{"compound": "W2Mo2Se7S", "space_group": "P1", "method": "r²SCAN+D3(BJ)", "formation energy from the elements [eV per atom]": -0.73}